Compound  Symmetry  System  Functional  Remark  Equilibrium activation energy Q for diffusion via Ta vacancies in the Ta-rich limit, measured from its lowest-energy site [eV]  Equilibrium activation energy for diffusion by the Ta vacancy mechanism, relative to its most stable site (N-rich limit) [eV]
TaN  No. 187  sodium impurity atoms dissolved, rich limits set by the pure elements or spontaneous vacancies, ignoring other compounds  RPBE on r2SCAN geometries  the same calculation in r2SCAN missed its lab check; a structure wasn't relaxed in its final electronic state; this route is in doubt  5.29  3.40